DFT results

[RPBE] Ni substituting for Al at the (211) twin boundary in θ-CuAl2, one solute atom per 0.74 nm² (remark: not checked against measurements): segregation energy from a substitutional site in bulk CuAl2 (negative if bound) (most stable site) = -0.71 eV